r2SCAN meta-GGA predicts that the (110) surface of Na8BeAl4Si7O24Cl2 in P-4 (remark: perhaps lowered by a distortion) has an E$_{surf}$ of 1.28 J/m².